Computed values

With r²SCAN+D3(BJ), we obtain for a neutral native zirconium interstitial in Zr$_4$GaSi [I422, no. 97] (24-atom cell) a N(E) within ~0.4 eV of E$_F$ of 0.625 states/eV per atom.
With HSE06, we obtain for chromium at the cadmium position in CdCN$_2$ [R$\bar{3}$m, no. 166] (1 in 8) a computed widest band gap in the vicinity of the Fermi level of 2.325 eV, a computed HOMO-LUMO energy gap ΔE$_{HL}$ of 0.000 eV, a total magnetic moment per cell of 4 Bohr magnetons and a maximum local spin moment of 3.652 Bohr magnetons.